MoCoSi (F-43m, No. 216) was studied in LDA, where its formation energy per atom equals -0.27 eV per atom.
Within r²SCAN, Ru6Al2GaB6 (C2/m, No. 12) (remark: doubtful: it includes the strain energy of another functional's geometry) is found to have a formation energy per atom of -0.31 eV per atom.
Cu2MnI4 (Fmm2, No. 42) was studied in PBEsol, where its formation energy per atom equals -0.38 eV per atom.
Ti2Nb2WRu3 (P4mm, No. 99) was studied in PBEsol, where its formation energy per atom equals -0.38 eV per atom.
MgZrTe2 (P63/mmc) was studied in PBEsol, where its formation energy per atom equals -0.83 eV per atom.
V5Sb4 (I4/m, No. 87) was studied in r²SCAN, where its formation energy per atom equals -0.17 eV per atom.
Within MACE-MPA-0 (machine-learned potential), MnPt2 (I41/amd) is found to have a formation energy per atom of -0.37 eV per atom.
Within MACE-MPA-0 (machine-learned potential), CdGeBi2 (I-42d, No. 122) is found to have a formation energy per atom of 0.16 eV per atom.
plutonium antimonide (P4/mmm, No. 123) was studied in optB86b-vdW, where its formation energy per atom equals -0.72 eV per atom. In experiments on PuSb (Fm-3m), the formation enthalpy is -150 kJ/mol, or -0.77732 eV/atom (298 K).
Within r²SCAN, Y3ScAl4O12 (Pm, No. 6) is found to have a formation energy per atom of -3.62 eV per atom.
VMo5Si2 (P-4m2, No. 115) was studied in HSE06 (remark: doubtful: it includes the strain energy of another functional's geometry), where its formation energy per atom equals -0.42 eV per atom.
V11Fe (Immm, No. 71) was studied in HSE06 (remark: doubtful: it relaxed to a cell whose proportions differ from the given one's by over 8%), where its formation energy per atom equals 0.02 eV per atom.
Within vdW-DF-cx, Ti3Ni2Al (P4/mmm, No. 123) (remark: doubtful: it includes the strain energy of another functional's geometry) is found to have a formation energy per atom of -0.38 eV per atom.
HfTaAl (P63/mmc) was studied in r²SCAN, where its formation energy per atom equals -0.29 eV per atom.
Si9C7 (P3m1, No. 156) was studied in r2SCAN+rVV10, where its formation energy per atom equals 0.51 eV per atom.
MoPt7 (I4/mmm, No. 139) was studied in SCAN (remark: doubtful: it includes the strain energy of another functional's geometry), where its formation energy per atom equals -0.18 eV per atom.
Nb4GaO8 (F-43m) was studied in MACE-MPA-0 (machine-learned potential), where its formation energy per atom equals -2.25 eV per atom.
Within LDA, ZrScZn4 (P63mc, No. 186) (remark: doubtful: it includes the strain energy of another functional's geometry) is found to have a formation energy per atom of -0.32 eV per atom.
Within MACE-MPA-0 (machine-learned potential), Zr2Cu3Ga (Fmmm, No. 69) is found to have a formation energy per atom of -0.30 eV per atom.
VWS2Se2 (P-3m1, No. 164) was studied in HSE06+D3(BJ), where its formation energy per atom equals -0.91 eV per atom.
Within LDA, InZr4SnN4 (Cm) (remark: doubtful: it includes the strain energy of another functional's geometry) is found to have a formation energy per atom of -1.37 eV per atom.
NaF2H (R-3m, No. 166) was studied in PET-MAD-S 1.6 (machine-learned potential), where its formation energy per atom equals -2.40 eV per atom. Experimentally, it has a formation enthalpy of -216.6 kcal/mol (298 K).
Os3Ge (P63/mmc, No. 194) was studied in MACE-MPA-0 (machine-learned potential), where its formation energy per atom equals 0.38 eV per atom.
Within r²SCAN, Fe3AlSiGe (P4/mmm) is found to have a formation energy per atom of -0.08 eV per atom.
BiAs7O12 (P1) was studied in SevenNet-0+D3(BJ) (machine-learned potential), where its formation energy per atom equals -1.22 eV per atom.
Sc8AsP3Sb4 (I4/mmm, No. 139) was studied in PET-OMat-S (machine-learned potential), where its formation energy per atom equals -1.09 eV per atom.
Within LDA, Ca2NiO3F (P4/nmm, No. 129) (remark: doubtful: it includes the strain energy of another functional's geometry) is found to have a formation energy per atom of -2.77 eV per atom.
Within LDA, BaSrP2O6 (Cm, No. 8) (remark: doubtful: it includes the strain energy of another functional's geometry) is found to have a formation energy per atom of -2.72 eV per atom.
HgSb2 (P-3m1, No. 164) was studied in HSE06 (remark: doubtful: it includes the strain energy of another functional's geometry), where its formation energy per atom equals 0.04 eV per atom.
Within r²SCAN, Sc3Pd2Sn4 (P-6, No. 174) is found to have a formation energy per atom of -0.67 eV per atom.
Within PBEsol, Zr4MoN5 (R-3m, No. 166) is found to have a formation energy per atom of -1.63 eV per atom.
BaSrCa2Zn2N4 (Amm2, No. 38) was studied in PET-MAD-S 1.6 (machine-learned potential), where its formation energy per atom equals -0.72 eV per atom.